Calculated properties

C (space group Fd$\bar{3}$m, cubic), B–Si complex (B$_\text{C}$–Si$_\text{C}$), energetically preferred configuration in each charge state by HSE06 (remark: the pair may not be bound) => CTL (0/-1) referenced to the valence band edge, cell volume changed hydrostatically by -1.5% 1.540 eV, CTL (0/-1) referenced to the valence band edge, cell volume changed hydrostatically by +1.5% 1.505 eV, defect level (0/-1) above E$_{v}$ with -2% biaxial strain in the (001) plane, in the energetically preferred orientation 1.447 eV, defect level (0/-1) above E$_{v}$ with +2% biaxial strain in the (001) plane, in the energetically preferred orientation 1.252 eV, CTL (0/-1) from the valence band edge at -1% strain, [110] uniaxial loading, most favourable orientation 1.523 eV, CTL (0/-1) from the valence band edge at +1% strain, [110] uniaxial loading, most favourable orientation 1.484 eV
clean (110)-oriented RuAl surface, B atom (in B2H4; bonded to 2 H and B, and to 2 Ru of the surface) of reacted B2H6 (split into B2H4 (on Ru) and 2 × H (on Ru)), at a coverage of 1.00/nm² by r2SCAN on r2SCAN+rVV10 geometries (remark: other products may be lower) => net Bader charge of the boron atom in the ground state 0.35 e, Q$_{Bader}$ of B (final state, incl. core-hole charge) -0.88 e, change in adsorbate Bader electron population from the ground state to the core-hole state (overestimates electron transfer) 1.30
the gas-phase reaction [Hf(NHMe)4]2 → 2 Hf(NHMe)4 by a collision-limit estimate on r2SCAN-D4//PBE0-D3(BJ) (remark: not checked against measurements) => log10 of an upper bound on the high-pressure rate constant in s⁻¹ at 200 °C 5.9, log10 of an upper bound on the high-pressure rate constant in s⁻¹ at 300 °C 8.7, log10 of an upper bound on the high-pressure rate constant in s⁻¹ at 400 °C 10.6
Al$_{7}$BN$_{8}$ (space group Cm, monoclinic), substitutional Cl impurity at the N site (Cl$_\text{N}$), ordered alloy, substitution at a 2a site surrounded by 1 boron and 3 aluminum atoms, on average 1.83 Å away by r2SCAN (remark: this charge state isn't settled; may be far off, from a poor partition) => Q$_{Bader}$(Cl), q = +2 -0.96 e, Q$_{Bader}$(Cl), q = 0 -1.03 e, Q$_{Bader}$(Cl), q = -2 -1.02 e
a-Si$_{3}$N$_{4}$ with 4.3 NH$_{2}$/nm² and 4.3 NH/nm², reaction Si(nBu)(OH)3 → C4H11O3Si* + H* (by O-H scission, opening one of the surface's Si-N bonds; Si(nBu)(OH)3 = butyltrihydroxysilane), cell footprint 1.16 nm² by r2SCAN+rVV10 (remark: crowded by its periodic images; one patch of a glass that a learned potential made; the slab has a lower form) => partial charge of the reacting Si atom at the transition state from Bader analysis 3.17 e, partial charge of the reacting N atom at the transition state from Bader analysis -1.69 e, partial charge of the reacting O atom at the transition state from Bader analysis -1.59 e, partial charge of the reacting H atom at the transition state from Bader analysis 0.49 e
wurtzite ZnO with Mg on 50% of the cation sites, stress-free, one quasi-random Zn24Mg24O48 cell, uniform polarization reversal through the layered hexagonal structure by LDA (remark: not checked against measurements) => polarization reversal barrier 31.7 meV per formula unit, E$_{reversed}$ − E$_{initial}$ (dopants fixed in place) 0.0 meV per formula unit
methylated amorphous SiO2 (a model of SiOCH), with 2.8 Si-CH3 and 1.4 OH per nm², carrying the product of O-H* + Ru(EtCp)2 → O-Ru(EtCp)* + EtCpH, reaction Ru(EtCp)* + H2 → RuH(EtCp)* + H* (with that H on an atom that held the fragment), 1.45 nm² cell, gas at 10 Pa by transition-state theory on HSE06-D3(BJ)//r2SCAN+rVV10 (remark: not checked against measurements; one patch of a glass that a learned potential made; the precursor's own reaction is doubtful; the slab may have a lower form) => Arrhenius activation energy at 250 °C, relative to the adsorbed state 0.88 eV, log10 of the rate constant from the adsorbed state in s⁻¹ at 250 °C 4.7, log10 k$_{r}$ (reverse reaction, k$_{r}$ in s⁻¹) at 250 °C 12.9, log10 of the forward turnover frequency in s⁻¹ at 250 °C, neglecting the reverse reaction -1.2
amorphous In-Ga-Zn-O (In:Ga:Zn = 2:1:3), O atom (bonded to 1 Ga and 3 Zn; 2.91 Å from the defect) at an O vacancy holding one H (charge -1; as H on metal; the missing O was bonded to 1 In and 2 Zn; nearest metals Zn at 1.9 Å, Zn at 2.2 Å, In at 2.4 Å, In at 2.8 Å and Zn at 3.1 Å) by r2SCAN (remark: such values missed their lab check; a learned potential made the glass; it may ionize in a larger cell; metals trap two of the electrons, and in HSE06 such forms are almost never as stable as charge +1) => electric quadrupole coupling constant C_Q of the O-17 nucleus -3.33 MHz, electric-field-gradient (EFG) asymmetry η 0.62
hydroxylated wurtzite ZnO(0001) with 5.6 bridging OH/nm², reaction O-H* + SiMe3(NMe2) → O-SiMe3* + HNMe2 (first ligand exchange), cell cross-section 1.08 nm² parallel to the surface by r2SCAN+rVV10 (remark: this method missed its lab check on barriers; a higher saddle may lie on the way; the polar slab has an unscreened field) => relative energy of the transition state (zero = separated reactants) 0.05 eV, reverse activation energy from the adsorbed products 1.51 eV
clean copper (111) surface, reaction Hf(NMe2)4 → C8H23HfN4* + H* (by C-H scission; Hf(NMe2)4 = tetrakis(dimethylamido)hafnium) at a full inhibitor layer of diethyl sulfide (bound by Et2S → C4H9S* + ½ H2; 2.7 per nm²), less one molecule per cell,, 1.48 nm² supercell, gas pressure 10 Pa by transition-state theory on rev-vdW-DF2//r2SCAN+rVV10 (remark: not checked against measurements; assumes that the H is carried off; with estimated vibrations) => log10(r$_{net}$ / s⁻¹) per site at 150 °C, competing reactions neglected -9.8, log10(r$_{net}$ / s⁻¹) per site at 250 °C, competing reactions neglected -9.0, log10(r$_{net}$ / s⁻¹) per site at 350 °C, competing reactions neglected -8.4
interstitial O$_{2}$ in a-InGaZnO with In:Ga:Zn = 2:1:1, averaged over void-adjacent sites by DD-PBE0 (remark: a learned potential made the glass; not checked against measurements, and a related check on crystals missed) => (0/2−) charge transition level below the CBM 0.88 eV, (0/−) charge transition level below the CBM 0.95 eV, (−/2−) charge transition level below the CBM 0.81 eV
ε-Cu$_{3}$Sn (space group Pmmn, orthorhombic), a < b setting by r2SCAN (remark: not checked against measurements) => S$_{F}$, summed over both spins 31.5 Å⁻², Fermi velocity averaged over the Fermi surface 11.2 ×10⁵ m/s, Fermi-level DOS per atom 0.250 states/(eV atom)
Al$_{0.25}$Ga$_{0.75}$N(0001)–Al$_{2}$O$_{3}$ interface structure, N atom (bonded to 1 H at 1.02 Å, 1 Al at 1.91 Å and 2 Ga at 1.96 to 1.97 Å; 1.1 Å into the Al0.25Ga0.75N from the interface at the N face (000-1) of Al0.25Ga0.75N) in a stack by HSE06 (remark: one small model of the interface; the glass has partly ordered) => nitrogen partial atomic charge (IAO scheme, ground state) -0.87 e
amorphous In-Ga-Zn oxide (In:Ga:Zn = 1:3:6), Zn atom (neighbours O at 1.92, 1.95 and 2.02 Å; H at 1.65 Å; nearest metal Zn at 2.99 Å; 1.65 Å from the defect) at an O vacancy holding one H (charge -1; as H on metal; the missing O was bonded to 1 In, 2 Ga and 1 Zn; nearest metals Ga at 1.7 Å, Ga at 1.7 Å, Zn at 1.9 Å, In at 2.6 Å and Ga at 3.2 Å) by HSE06 ΔSCF on r2SCAN geometries (remark: not checked against measurements; a learned potential made the glass; metals trap two of the electrons, and in HSE06 such forms are almost never as stable as charge +1; without the cell's charged background, about 0.2 eV higher per unit of positive charge) => Zn 2p core-level shift (CLS) from the mean Zn binding energy in the pristine film -0.02 eV
nickel–gallium neutral-atom pair in isolation, pair energy minus the sum of the isolated-atom energies, lowest state found by scalar-relativistic ωB97M-V (remark: not checked against measurements) => interaction energy at a separation of 0.6 Å 734.8 eV, interaction energy at a separation of 0.7 Å 434.1 eV, interaction energy at a separation of 0.8 Å 259.2 eV, interaction energy at a separation of 0.9 Å 155.9 eV, interaction energy at a separation of 1 Å 95.26 eV, interaction energy at a separation of 1.1 Å 57.94 eV
a-InGaZnO$_{4}$ (cooling rate 270 K/ps), Zn atom (bonded to 4 O; 3.54 Å from the defect) at an O vacancy holding two H (charge 0; as two H on metals; the missing O was bonded to 1 In, 1 Ga and 2 Zn; nearest metals Ga at 1.8 Å, Zn at 2.0 Å, In at 2.2 Å, Zn at 2.3 Å and In at 3.6 Å) by r2SCAN (remark: such values missed their lab check; a learned potential made the glass) => ⁶⁷Zn quadrupole coupling constant (C_Q) 24.5 MHz, electric-field-gradient (EFG) asymmetry η 0.36
the gas-phase reaction Ti(nPr)(OMe)3 → Ti(OMe)3 + nPr by a collision-limit estimate on ωB97M(2)//PBE0-D3(BJ) (remark: not checked against measurements) => log10 of an upper bound on the high-pressure rate constant in s⁻¹ at 200 °C -3.6, log10 of an upper bound on the high-pressure rate constant in s⁻¹ at 300 °C 0.8, log10 of an upper bound on the high-pressure rate constant in s⁻¹ at 400 °C 3.9
adsorbed S adatom on a free-standing single puckered layer of GeS by dielectric-dependent range-separated hybrid r2SCAN (remark: such values missed their lab check) => (+/0) charge transition level above the VBM 0.56 eV, (+/0) charge transition level below the CBM 2.90 eV, Fermi-level position of the +1/0 charge-state transition, with the vacuum level as zero -5.58 eV, (0/−) charge transition level above the VBM 2.68 eV, (0/−) charge transition level below the CBM 0.78 eV, Fermi-level position of the 0/-1 charge-state transition, with the vacuum level as zero -3.46 eV
the gas-phase reaction CH3C(O)CHCO → CH3C(CH)O + CO by a collision-limit estimate on ωB97M-V//PBE0-D3(BJ) with Lindemann falloff (remark: not checked against measurements; a ground state's spin is unsure; the products need a change of spin) => upper bound on the rate constant as log10(k/s⁻¹), 300 °C, 100 Pa N$_{2}$ -10.6
gaseous GeMe3(NMe2), name: (dimethylamino)trimethylgermane by PBE0-D3(BJ)//ωB97X-D3(BJ) (remark: not checked against measurements) => ionisation energy (vertical) 7.66 eV, adiabatic IP 7.05 eV
TiO$_{2}$ (rutile phase, 8-f.u. supercell, 1 Ti replaced with Hf), (101) film coherently strained to MoO$_{2}$, space group P1, axes of the ideal rutile cell, single domain at 0 K and constant strain by PBEsol (remark: the same calculation in r2SCAN+rVV10 missed its lab check; for one orientation of the dopants; the cell is polar, so this may be a frozen ferroelectric's response; undoped rutile TiO2 comes out much too soft) => Tr(ε$_{static}$)/3 129, zero-frequency dielectric constant for E ⊥ film plane 158, ε$_{s}$ along a 88.0, static dielectric constant along b 115, static permittivity ε$_{c}$ 185
superlattice of alternating rutile TiO$_{2}$ and GeO$_{2}$ layers in the (001) orientation, 1 and 3 cation planes in turn, stress-free, space group Cmmm, the ideal rutile cell's axes a ≤ b by PBEsol (remark: not checked against measurements) => a 4.469 Å, b-axis lattice constant 4.469 Å, c 2.906 Å, formula unit volume V$_{fu}$ 29.02 Å^3, greatest deviation of any interaxial angle from 90° 0.3 deg
elementary step CHC* + O* → C2* + OH* on Ir(111) by rev-vdW-DF2 (remark: not checked against measurements) => reaction energy E$_{rxn}$, non-interacting separate adsorbates 0.95 eV
polar orthorhombic (Pca21) ZrO2 with Ge on 3.12% of the cation sites and uncompensated vacancies on 1.56% of the O sites, stress-free, one quasi-random Zr31GeO63 cell, uniform polarization reversal through the tetragonal structure by LDA (remark: the same calculation in r2SCAN+rVV10 missed its lab check; real films switch at far lower fields) => intrinsic coercive field from the maximum slope of the switching path, forward 11.0 MV/cm, ideal coercive field from the steepest point of the switching energy profile, backward 8.6 MV/cm
wz-GaN with a cation-site Sc concentration of 8.33%, (0001) film, -1% biaxial strain, one Ga$_{44}$Sc$_{4}$N$_{48}$ SQS, single-domain by r2SCAN (remark: not checked against measurements) => elastic constant C$_{11}$ 351 GPa, elastic constant C$_{12}$ 147 GPa, elastic constant C$_{13}$ 109 GPa, elastic constant C$_{33}$ 372 GPa, elastic constant C$_{44}$ 88 GPa
Sb-doped tetragonal (P42/nmc) ZrO$_{2}$ with Sb on 18.8% of cation sites and compensating vacancies on 4.69% of O sites, fully relaxed, single Zr$_{26}$Sb$_{6}$O$_{61}$ SQS by r2SCAN (remark: the same calculation in r2SCAN+rVV10 missed its lab check; the tetragonal cell is distorted, and is tetragonal only on average) => ε$_{r}$^S (static, mean) 32.9, lowest eigenvalue of the clamped static dielectric tensor 24.6, middle principal static relative permittivity at fixed strain 34.8, largest principal static ε$_{r}$ at constant strain 39.4
COOH adsorbed on Si-terminated NiSi2(111) by RPBE//rev-vdW-DF2 (remark: the same calculation in rev-vdW-DF2 missed its lab check) => formation energy taking H$_{2}$O(g), CH$_{4}$(g) and H$_{2}$(g) as reference states 2.27 eV
gold–bismuth neutral-atom pair in isolation, pair energy minus the sum of the isolated-atom energies, lowest state found by scalar-relativistic ωB97M-V (remark: not checked against measurements) => interaction energy at a separation of 0.45 Å 8436.3 eV, interaction energy at a separation of 0.5 Å 5897.3 eV, interaction energy at a separation of 0.6 Å 3139.2 eV, interaction energy at a separation of 0.7 Å 1794.1 eV, interaction energy at a separation of 0.8 Å 1064.6 eV, interaction energy at a separation of 0.9 Å 653.0 eV
outward diffusion of O at the Al-terminated Al3Ti(110) surface, 1.4 O atoms/nm², from its most stable site up to 2.15 Å deep to that on the surface by BEEF-vdW + harmonic transition-state theory on rescaled rev-vdW-DF2 geometries and vibrations (remark: not checked against measurements) => decadic logarithm of the 200 °C rate coefficient in s⁻¹ 9.5, decadic logarithm of the 300 °C rate coefficient in s⁻¹ 10.1, decadic logarithm of the 400 °C rate coefficient in s⁻¹ 10.5
the reaction SiF3I* → SiF3* + I* on Ni-terminated δ-Ni2Si(100) (axes b < a < c) by harmonic transition-state theory on optB88-vdW//rev-vdW-DF2 (remark: the same calculation in rev-vdW-DF2 missed its lab check on barriers; DFT didn't follow the whole path) => log10 k$_{fwd}$ (s⁻¹) at 200 °C 8.8, log10 k$_{fwd}$ (s⁻¹) at 300 °C 9.4, log10 k$_{fwd}$ (s⁻¹) at 400 °C 9.8, 300 °C reverse rate constant per site at unit coverages, log10(k/s⁻¹) -3.4, log10 of the reactive uptake coefficient per gas-surface collision at T = 300 °C -0.3
metathesis reaction WCl$_{5}$(g) + SiH$_{3}$N(CH$_{3}$)$_{2}$(g) → W(N(CH$_{3}$)$_{2}$)Cl$_{4}$(g) + SiH$_{3}$Cl(g) by ωB97X-D3(BJ) => length of the reacting W–Cl bond in the first reactant 2.30 Å, W–Cl Mayer bond order in the first reactant (reacting bond) 1.10, first reactant's Hirshfeld charge on tungsten 0.51 e, separation between the Si and N atoms of the second reactant's reacting bond 1.72 Å, MBO of the reacting Si–N bond in reactant 2 1.11, Hirshfeld (stockholder) charge of silicon in the second reactant 0.34 e
bare TiN(100), bis(ethylcyclopentadienyl)ruthenium adsorbed on a full inhibitor layer of 3-hexyne (bound by hexyne → C6H9* + ½ H2; 2.8 per nm²), less one molecule per cell,, 1.78 nm² cell by transition-state theory on rev-vdW-DF2//r2SCAN+rVV10 (remark: not checked against measurements; its electronic state is in doubt; with estimated vibrations) => Arrhenius desorption activation energy of the intact molecule at 250 °C 0.79 eV, log10 of the first-order rate constant for molecular desorption in s⁻¹ at 150 °C 8.9, log10 of the first-order rate constant for molecular desorption in s⁻¹ at 250 °C 10.7, log10 of the first-order rate constant for molecular desorption in s⁻¹ at 350 °C 11.9